First-principles data

Crystal	Symmetry	Functional	Volume [A^3/atom]
ScZr2P	Cmcm	r2SCAN meta-GGA	20